r2SCAN+rVV10 run on CsPrTe2 [R-3m] finished: density = 5.24 g/cm³, energy above competing phases = -104 meV/atom